Calculated properties

We ran HSE on the fluorine-on-oxygen substitutional defect in amorphous indium-gallium-zinc oxide (In:Ga:Zn molar ratio of 5:1:6) (at an O site originally bonded to Ga at 1.90 Å, Zn at 1.97 Å, In at 2.11 Å, Zn at 2.12 Å) (remark: a learned potential made the glass; not checked against measurements; one site in one model) and found that its energy of the oxygen vacancy filling reaction with half a molecule of F2 (defect charge 0 unfilled and +1 filled, Fermi level at the conduction band minimum, negative if favoured) is -4.79 eV and its energy of the oxygen vacancy filling reaction with half a molecule of F2 (defect charge +2 unfilled and +1 filled, Fermi level at the conduction band minimum, negative if favoured) is -4.21 eV.
We ran HISS on F on O's site in amorphous In-Ga-Zn oxide (In:Ga:Zn = 1:1:2) (at an O site originally bonded to Ga at 1.82 Å, Zn at 1.96 Å, Zn at 1.97 Å) (remark: a learned potential made the glass; not checked against measurements; one site in one model) and found that its energy of the oxygen vacancy filling reaction with half a molecule of F2 (defect charge 0 unfilled and +1 filled, Fermi level at the conduction band minimum, negative if favoured) is -4.41 eV and its energy of the oxygen vacancy filling reaction with half a molecule of F2 (defect charge +2 unfilled and +1 filled, Fermi level at the conduction band minimum, negative if favoured) is -5.18 eV.
When N on O's site in amorphous In-Ga-Zn oxide (In:Ga:Zn = 3:1:1) (at an O site originally bonded to In at 2.03 Å, In at 2.06 Å, In at 2.09 Å) is calculated with HSE06 (relaxed in HSE06) (remark: a learned potential made the glass; not checked against measurements, and a related check on crystals missed; one site in one model), the energy of the oxygen vacancy filling reaction with half a molecule of N2 (defect charge 0 unfilled and -1 filled, Fermi level at the conduction band minimum, negative if favoured) is 1.51 eV and the energy of the oxygen vacancy filling reaction with half a molecule of N2 (defect charge +2 unfilled and -1 filled, Fermi level at the conduction band minimum, negative if favoured) is 1.67 eV.
When the fluorine-on-oxygen substitutional defect in amorphous indium-gallium-zinc oxide (In:Ga:Zn molar ratio of 2:1:1) (at an O site originally bonded to Ga at 1.87 Å, In at 2.05 Å, In at 2.14 Å) is calculated with HISS (remark: a learned potential made the glass; not checked against measurements; one site in one model), the energy of the oxygen vacancy filling reaction with half a molecule of F2 (defect charge 0 unfilled and +1 filled, Fermi level at the conduction band minimum, negative if favoured) is -4.00 eV and the energy of the oxygen vacancy filling reaction with half a molecule of F2 (defect charge +2 unfilled and +1 filled, Fermi level at the conduction band minimum, negative if favoured) is -5.78 eV.
We ran HISS on the fluorine-on-oxygen substitutional defect in amorphous indium-gallium-zinc oxide (In:Ga:Zn molar ratio of 4:1:1) (at an O site originally bonded to Ga at 1.98 Å, In at 2.11 Å, In at 2.23 Å, In at 2.43 Å) (remark: a learned potential made the glass; not checked against measurements; one site in one model) and found that its energy of the oxygen vacancy filling reaction with half a molecule of F2 (defect charge +2 unfilled and +1 filled, Fermi level at the conduction band minimum, negative if favoured) is -4.93 eV.
When one F atom replacing one O atom in a-InGaZnO4 at a reduced density of 5.24 g/cm³ (at an O site originally bonded to Zn at 1.86 Å, Zn at 1.89 Å, In at 2.05 Å) is calculated with HISS (remark: a learned potential made the glass; not checked against measurements; one site in one model), the energy of the oxygen vacancy filling reaction with half a molecule of F2 (defect charge 0 unfilled and +1 filled, Fermi level at the conduction band minimum, negative if favoured) is -4.12 eV and the energy of the oxygen vacancy filling reaction with half a molecule of F2 (defect charge +2 unfilled and +1 filled, Fermi level at the conduction band minimum, negative if favoured) is -5.49 eV.
We ran HISS on the fluorine-on-oxygen substitutional defect in amorphous indium-gallium-zinc oxide (In:Ga:Zn molar ratio of 1:3:2) (at an O site originally bonded to Ga at 1.85 Å, Ga at 1.87 Å, Ga at 1.89 Å) (remark: a learned potential made the glass; not checked against measurements; one site in one model) and found that its energy of the oxygen vacancy filling reaction with half a molecule of F2 (defect charge 0 unfilled and +1 filled, Fermi level at the conduction band minimum, negative if favoured) is -3.20 eV and its energy of the oxygen vacancy filling reaction with half a molecule of F2 (defect charge +2 unfilled and +1 filled, Fermi level at the conduction band minimum, negative if favoured) is -3.47 eV.
We ran DD-PBE0 on F on O's site in amorphous In-Ga oxide (In:Ga = 3:1) (at an O site originally bonded to Ga at 1.93 Å, Ga at 1.93 Å, In at 2.13 Å) (remark: a learned potential made the glass; not checked against measurements; one site in one model) and found that its energy of the oxygen vacancy filling reaction with half a molecule of F2 (defect charge 0 unfilled and +1 filled, Fermi level at the conduction band minimum, negative if favoured) is -4.21 eV and its energy of the oxygen vacancy filling reaction with half a molecule of F2 (defect charge +2 unfilled and +1 filled, Fermi level at the conduction band minimum, negative if favoured) is -3.74 eV.
We ran DD-PBE0 on the chlorine-on-oxygen substitutional defect in amorphous indium-gallium-zinc oxide (In:Ga:Zn molar ratio of 10:1:1) (at an O site originally bonded to Zn at 1.97 Å, In at 2.13 Å, Ga at 2.15 Å, In at 2.21 Å) (remark: a learned potential made the glass; not checked against measurements; one site in one model) and found that its energy of the oxygen vacancy filling reaction with half a molecule of Cl2 (defect charge +2 unfilled and +1 filled, Fermi level at the conduction band minimum, negative if favoured) is -1.68 eV.
When substitutional F on the O site in amorphous In-Ga-O (In:Ga = 2:1) (at an O site originally bonded to Ga at 1.92 Å, Ga at 1.93 Å, In at 2.12 Å, In at 2.17 Å) is calculated with HSE (remark: a learned potential made the glass; not checked against measurements; one site in one model), the energy of the oxygen vacancy filling reaction with half a molecule of F2 (defect charge 0 unfilled and +1 filled, Fermi level at the conduction band minimum, negative if favoured) is -4.83 eV and the energy of the oxygen vacancy filling reaction with half a molecule of F2 (defect charge +2 unfilled and +1 filled, Fermi level at the conduction band minimum, negative if favoured) is -4.33 eV.
We ran HSE on substitutional N on the O site in amorphous In-Ga-O (In:Ga = 1:1) (at an O site originally bonded to Ga at 1.98 Å, Ga at 2.04 Å, In at 2.16 Å, In at 2.54 Å) (remark: a learned potential made the glass; not checked against measurements, and a related check on crystals missed; one site in one model) and found that its energy of the oxygen vacancy filling reaction with half a molecule of N2 (defect charge 0 unfilled and -1 filled, Fermi level at the conduction band minimum, negative if favoured) is -0.52 eV and its energy of the oxygen vacancy filling reaction with half a molecule of N2 (defect charge +2 unfilled and -1 filled, Fermi level at the conduction band minimum, negative if favoured) is -0.70 eV.
We ran r²SCAN on substitutional F on the O site in amorphous In-Zn-O (In:Zn = 1:1) (mean over sites) (remark: a learned potential made the glass; not checked against measurements) and found that its energy of the oxygen vacancy filling reaction with half a molecule of F2 (defect charge +2 unfilled and +1 filled, Fermi level at the conduction band minimum, negative if favoured) is -4.24 eV.
When the nitrogen-on-oxygen substitutional defect in amorphous indium-gallium-zinc oxide (In:Ga:Zn molar ratio of 2:1:2) (at an O site originally bonded to Zn at 1.93 Å, Zn at 1.93 Å, In at 2.16 Å, In at 2.22 Å) is calculated with HSE (remark: a learned potential made the glass; not checked against measurements, and a related check on crystals missed; one site in one model), the energy of the oxygen vacancy filling reaction with half a molecule of N2 (defect charge 0 unfilled and -1 filled, Fermi level at the conduction band minimum, negative if favoured) is 0.08 eV and the energy of the oxygen vacancy filling reaction with half a molecule of N2 (defect charge +2 unfilled and -1 filled, Fermi level at the conduction band minimum, negative if favoured) is -0.14 eV.
We ran HISS on the fluorine-on-oxygen substitutional defect in amorphous indium-gallium-zinc oxide (In:Ga:Zn molar ratio of 2:3:1) (at an O site originally bonded to Ga at 1.88 Å, Ga at 2.02 Å, Zn at 2.12 Å, In at 2.22 Å) (remark: a learned potential made the glass; not checked against measurements; one site in one model) and found that its energy of the oxygen vacancy filling reaction with half a molecule of F2 (defect charge 0 unfilled and +1 filled, Fermi level at the conduction band minimum, negative if favoured) is -4.68 eV and its energy of the oxygen vacancy filling reaction with half a molecule of F2 (defect charge +2 unfilled and +1 filled, Fermi level at the conduction band minimum, negative if favoured) is -4.70 eV.
When substitutional F on the O site in amorphous In-Ga-O (In:Ga = 1:5) (at an O site originally bonded to Ga at 1.83 Å, Ga at 1.95 Å, Ga at 1.95 Å) is calculated with HSE (remark: a learned potential made the glass; not checked against measurements; one site in one model), the energy of the oxygen vacancy filling reaction with half a molecule of F2 (defect charge 0 unfilled and +1 filled, Fermi level at the conduction band minimum, negative if favoured) is -4.82 eV and the energy of the oxygen vacancy filling reaction with half a molecule of F2 (defect charge +2 unfilled and +1 filled, Fermi level at the conduction band minimum, negative if favoured) is -4.82 eV.
We ran HSE06 (relaxed in HSE06) on substitutional N on the O site in amorphous In-Zn-O (In:Zn = 5:1) (at an O site originally bonded to Zn at 2.07 Å, In at 2.16 Å, In at 2.19 Å, In at 2.33 Å) (remark: a learned potential made the glass; not checked against measurements, and a related check on crystals missed; one site in one model) and found that its energy of the oxygen vacancy filling reaction with half a molecule of N2 (defect charge 0 unfilled and -1 filled, Fermi level at the conduction band minimum, negative if favoured) is 0.49 eV and its energy of the oxygen vacancy filling reaction with half a molecule of N2 (defect charge +2 unfilled and -1 filled, Fermi level at the conduction band minimum, negative if favoured) is 2.12 eV.
We ran DD-PBE0 on the fluorine-on-oxygen substitutional defect in amorphous indium-gallium-zinc oxide (In:Ga:Zn molar ratio of 3:1:2) (at an O site originally bonded to Ga at 1.90 Å, In at 2.04 Å, In at 2.20 Å) (remark: a learned potential made the glass; not checked against measurements; one site in one model) and found that its energy of the oxygen vacancy filling reaction with half a molecule of F2 (defect charge 0 unfilled and +1 filled, Fermi level at the conduction band minimum, negative if favoured) is -4.17 eV and its energy of the oxygen vacancy filling reaction with half a molecule of F2 (defect charge +2 unfilled and +1 filled, Fermi level at the conduction band minimum, negative if favoured) is -4.35 eV.
We ran r²SCAN on the chlorine-on-oxygen substitutional defect in amorphous indium-gallium-zinc oxide (In:Ga:Zn molar ratio of 1:1:4) (at an O site originally bonded to Ga at 1.82 Å, Zn at 1.90 Å, Zn at 1.94 Å) (remark: a learned potential made the glass; not checked against measurements; one site in one model) and found that its energy of the oxygen vacancy filling reaction with half a molecule of Cl2 (defect charge 0 unfilled and +1 filled, Fermi level at the conduction band minimum, negative if favoured) is -2.46 eV and its energy of the oxygen vacancy filling reaction with half a molecule of Cl2 (defect charge +2 unfilled and +1 filled, Fermi level at the conduction band minimum, negative if favoured) is -2.61 eV.
When the nitrogen-on-oxygen substitutional defect in amorphous indium-gallium-zinc oxide (In:Ga:Zn molar ratio of 5:1:3) (at an O site originally bonded to Zn at 1.99 Å, In at 2.05 Å, In at 2.09 Å) is calculated with HISS (remark: a learned potential made the glass; not checked against measurements, and a related check on crystals missed; one site in one model), the energy of the oxygen vacancy filling reaction with half a molecule of N2 (defect charge 0 unfilled and -1 filled, Fermi level at the conduction band minimum, negative if favoured) is 1.32 eV and the energy of the oxygen vacancy filling reaction with half a molecule of N2 (defect charge +2 unfilled and -1 filled, Fermi level at the conduction band minimum, negative if favoured) is 0.48 eV.
We ran r²SCAN on substitutional Cl on the O site in amorphous In-Ga-O (In:Ga = 1:2) (at an O site originally bonded to Ga at 1.79 Å, Ga at 1.83 Å) (remark: a learned potential made the glass; not checked against measurements; one site in one model) and found that its energy of the oxygen vacancy filling reaction with half a molecule of Cl2 (defect charge 0 unfilled and +1 filled, Fermi level at the conduction band minimum, negative if favoured) is -0.58 eV and its energy of the oxygen vacancy filling reaction with half a molecule of Cl2 (defect charge +2 unfilled and +1 filled, Fermi level at the conduction band minimum, negative if favoured) is -2.57 eV.
We ran HSE06 (relaxed in HSE06) on F on O's site in amorphous Ga2O3 (at an O site originally bonded to Ga at 1.81 Å, Ga at 1.87 Å, Ga at 1.92 Å) (remark: a learned potential made the glass; not checked against measurements; one site in one model) and found that its energy of the oxygen vacancy filling reaction with half a molecule of F2 (defect charge 0 unfilled and +1 filled, Fermi level at the conduction band minimum, negative if favoured) is -3.56 eV and its energy of the oxygen vacancy filling reaction with half a molecule of F2 (defect charge +2 unfilled and +1 filled, Fermi level at the conduction band minimum, negative if favoured) is -4.75 eV.
We ran r²SCAN on the fluorine-on-oxygen substitutional defect in amorphous indium-gallium-zinc oxide (In:Ga:Zn molar ratio of 1:4:1) (at an O site originally bonded to Ga at 1.81 Å, Ga at 1.87 Å, Zn at 1.94 Å) (remark: a learned potential made the glass; not checked against measurements; one site in one model) and found that its energy of the oxygen vacancy filling reaction with half a molecule of F2 (defect charge 0 unfilled and +1 filled, Fermi level at the conduction band minimum, negative if favoured) is -4.22 eV and its energy of the oxygen vacancy filling reaction with half a molecule of F2 (defect charge +2 unfilled and +1 filled, Fermi level at the conduction band minimum, negative if favoured) is -4.48 eV.
We ran r²SCAN on N on O's site in amorphous Ga-Zn oxide (Ga:Zn = 1:1) (at an O site originally bonded to Ga at 1.84 Å, Ga at 1.89 Å, Zn at 1.91 Å) (remark: a learned potential made the glass; not checked against measurements, and a related check on crystals missed; one site in one model) and found that its energy of the oxygen vacancy filling reaction with half a molecule of N2 (defect charge 0 unfilled and -1 filled, Fermi level at the conduction band minimum, negative if favoured) is -0.40 eV and its energy of the oxygen vacancy filling reaction with half a molecule of N2 (defect charge +2 unfilled and -1 filled, Fermi level at the conduction band minimum, negative if favoured) is -1.26 eV.
When the fluorine-on-oxygen substitutional defect in amorphous indium-gallium-zinc oxide (In:Ga:Zn molar ratio of 2:1:3) (mean over sites) is calculated with DD-PBE0 (remark: a learned potential made the glass; not checked against measurements), the energy of the oxygen vacancy filling reaction with half a molecule of F2 (defect charge 0 unfilled and +1 filled, Fermi level at the conduction band minimum, negative if favoured) is -4.14 eV.
When substitutional F on the O site in amorphous In-Zn-O (In:Zn = 2:1) (mean over sites) is calculated with HISS (remark: a learned potential made the glass; not checked against measurements; the sites that gave a value needn't be typical), the energy of the oxygen vacancy filling reaction with half a molecule of F2 (defect charge 0 unfilled and +1 filled, Fermi level at the conduction band minimum, negative if favoured) is -4.79 eV.
When substitutional F on the O site in amorphous Ga-Zn-O (Ga:Zn = 2:1) (at an O site originally bonded to Ga at 1.87 Å, Ga at 1.90 Å, Ga at 1.94 Å) is calculated with r²SCAN (remark: a learned potential made the glass; not checked against measurements; one site in one model), the energy of the oxygen vacancy filling reaction with half a molecule of F2 (defect charge 0 unfilled and +1 filled, Fermi level at the conduction band minimum, negative if favoured) is -3.81 eV and the energy of the oxygen vacancy filling reaction with half a molecule of F2 (defect charge +2 unfilled and +1 filled, Fermi level at the conduction band minimum, negative if favoured) is -4.60 eV.
We ran DD-PBE0 on N on O's site in amorphous In-Ga-Zn oxide (In:Ga:Zn = 4:2:3) (at an O site originally bonded to Ga at 1.85 Å, In at 2.09 Å, In at 2.14 Å) (remark: a learned potential made the glass; not checked against measurements, and a related check on crystals missed; one site in one model; includes a lasting rearrangement of the glass) and found that its energy of the oxygen vacancy filling reaction with half a molecule of N2 (defect charge 0 unfilled and -1 filled, Fermi level at the conduction band minimum, negative if favoured) is 0.32 eV and its energy of the oxygen vacancy filling reaction with half a molecule of N2 (defect charge +2 unfilled and -1 filled, Fermi level at the conduction band minimum, negative if favoured) is -0.31 eV.
When substitutional F on the O site in amorphous Ga-Zn-O (Ga:Zn = 1:2) (at an O site originally bonded to Zn at 1.95 Å, Zn at 1.97 Å, Zn at 2.00 Å, Zn at 2.02 Å) is calculated with r²SCAN (remark: a learned potential made the glass; not checked against measurements; one site in one model), the energy of the oxygen vacancy filling reaction with half a molecule of F2 (defect charge 0 unfilled and +1 filled, Fermi level at the conduction band minimum, negative if favoured) is -4.79 eV and the energy of the oxygen vacancy filling reaction with half a molecule of F2 (defect charge +2 unfilled and +1 filled, Fermi level at the conduction band minimum, negative if favoured) is -4.75 eV.
When substitutional F on the O site in amorphous In-Zn-O (In:Zn = 1:3) (at an O site originally bonded to Zn at 1.99 Å, Zn at 2.02 Å, In at 2.13 Å, In at 2.30 Å) is calculated with DD-PBE0 (remark: a learned potential made the glass; not checked against measurements; one site in one model), the energy of the oxygen vacancy filling reaction with half a molecule of F2 (defect charge 0 unfilled and +1 filled, Fermi level at the conduction band minimum, negative if favoured) is -3.71 eV and the energy of the oxygen vacancy filling reaction with half a molecule of F2 (defect charge +2 unfilled and +1 filled, Fermi level at the conduction band minimum, negative if favoured) is -4.06 eV.